Within DFT (r2SCAN), tetragonal LaRuSi$_{3}$ (0 0 1) in I4mm, no. 107 (outermost layer La, subsurface Si) is found to have an E$_{vac}$ − E$_{F}$ of 2.62 eV.

tetragonal Ba$_{4}$F$_{10}$Sr (1 2 1) in I4/m, no. 87 (outermost layer F, subsurface 4 F) was studied in DFT (r2SCAN), where its surface energy equals 0.35 J m-2.

Within r2SCAN+rVV10 with HSE06 band edges, a Nd$_\text{Ga}$ center in rhombohedral AlGa$_{4}$Sb$_{5}$ in R3m, no. 160 (site 3a at 0 0 0.2, in the growth that favours it most) is found to have a defect formation energy at the valence band maximum (q = +2) of 3.04 eV, a defect formation energy at the valence band maximum (q = +1) of 2.71 eV, a defect formation energy at the valence band maximum (q = 0) of 2.44 eV, a defect formation energy at the valence band maximum (q = -1) of 3.84 eV and a defect formation energy at the valence band maximum (q = -2) of 5.20 eV.

beta-copper tetraborate (1 0 0) (outermost layer O, subsurface B) was studied in DFT (r2SCAN), where its surface energy equals 0.79 J m-2.

orthorhombic CuHf$_{2}$Si$_{4}$ (1 1 0) in Cmcm, no. 63 (outermost layer Hf, subsurface Si, Si and Cu) was studied in DFT (r2SCAN), where its E$_{vac}$ − E$_{F}$ equals 3.91 eV.

Within r2SCAN+rVV10, orthorhombic NbSe$_{5}$ (0 4 1) in Cmcm, no. 63 (outermost layer Se, subsurface Se, Nb, 2 Se, Se and 2 Se) is found to have an E$_{vac}$ − E$_{F}$ of 4.37 eV.

Within r2SCAN on a learned potential's paths, Sr migration by the vacancy mechanism in Aurivillius-phase SrBi2Ta2O9 in Cmc21 (charge: 2, path: the easiest) is found to have a migration energy barrier of 3.99 eV.

Within DFT (r2SCAN), an isolated Ca solute atom in epsilon-Ag$_{3}$Sn in Pmmn, no. 59 (remark: it replaces Ag; with a chemical potential of 0.0 eV for the replaced atom) is found to have a solution energy relative to the elemental solute of -0.85 eV.

The (021) surface of Ca2InN in Cmcm (ending in CaIn over N) was studied in DFT (r2SCAN), where its E$_{vac}$ − E$_{F}$ equals 3.20 eV.

Within r2SCAN with HSE06 band edges, a H$_\text{i}$ center in tetragonal BaMo$_{4}$O$_{16}$P$_{2}$ in I$\bar{4}$2m, no. 121 (in the growth that favours it most) is found to have a defect formation energy with E$_{F}$ halfway between the VBM and CBM of 1.09 eV.

Within DFT (r2SCAN), a random solid solution of Ti$_{0.75}$Hf$_{0.25}$P$_{2}$ in Pnma, no. 62 is found to have a formation energy from the elements of -0.90 eV per atom.

Within hybrid DFT (HSE06), the (0001) surface of 2H-MoSe2 in P63/mmc (ending in Se over Mo, from the bulk band edges) is found to have an E$_{vac}$ − E$_{CBM}$ of 3.91 eV.

Within r2SCAN+U+rVV10, orthorhombic Cl$_{6}$CoCs$_{2}$Na in Immm, no. 71 is found to have a shortest Co–Cl distance of 2.37 angstrom, a shortest Na–Cl distance of 2.73 angstrom and a shortest Cs–Cl distance of 3.60 angstrom.

Within hybrid DFT (HSE06), a N$_\text{O}$ center in β-potassium carbonate in C2/c, no. 15 (site 8f at 0.17 0.4 0.69) is found to have a trap level E$_{t}$ − E$_{v}$ (0/−) of 3.40 eV and a trap depth E$_{c}$ − E$_{t}$ (0/−) of 2.40 eV.

monoclinic C$_{8}$H$_{8}$Br$_{2}$CoN$_{2}$S$_{2}$ (0 1 0) in C2/c, no. 15 (outermost layer 2 Br, subsurface 4 H, from the bulk band edges) was studied in r2SCAN+rVV10, where its E$_{vac}$ − E$_{CBM}$ equals 4.52 eV.

Within DFT (r2SCAN), cubic AuCu$_{4}$Dy (1 0 0) in F$\bar{4}$3m, no. 216 (outermost layer half a plane of Cu, subsurface Dy) is found to have an E$_{vac}$ − E$_{F}$ of 3.70 eV.